First-principles data

formula & case & theory & remark & lg(r_net / s⁻¹) per site, competing pathways excluded, T = 150 °C & lg(r_net / s⁻¹) per site, competing pathways excluded, T = 250 °C & lg(r_net / s⁻¹) per site, competing pathways excluded, T = 350 °C \\
\hline
amorphous HfO2 with 6.7 OH per nm² & reaction O-H* + HfCp(NMe2)3 → O-Hf(C5H5)(NMe2)2* + HNMe2 (HfCp(NMe2)3 = (cyclopentadienyl)tris(dimethylamido)hafnium) at a full inhibitor layer of 2,2,6,6-tetramethyl-3,5-heptanedione (enol) (bound by Hthd + OH* → C11H19O2* + H2O; 1.7 per nm²), 1.19 nm² cell, gas at 10 Pa & transition-state theory on rev-vdW-DF2//r2SCAN+rVV10 & not checked against measurements; from a constrained structure, not a true saddle; one patch of a glass that a learned potential made; the final products' energy is unknown; with estimated vibrations & -53.8 & -44.9 & -38.8 \\